Simulation summary

Q: What does HSE06 give for substitutional Pd on the Zr site in baddeleyite (ZrO2) (charge +1, spin 1/2, about C1 symmetry, nucleus: Zr with 7 O at 2.04 to 2.30 Å, 4.78 Å from the atom with the most spin) (remark: hardly checked against measurements for such a metal; a lower, rearranged state exists; the isotropic part is numerically unsure by about 3 MHz; the isotropic part lacks core polarization)?
A: The smallest-magnitude principal value of the ⁹¹Zr hyperfine tensor is 0.02 MHz, the zirconium-91 principal hyperfine coupling (intermediate in magnitude) is -0.03 MHz and the zirconium-91 principal hyperfine coupling (largest in magnitude) is -1.66 MHz.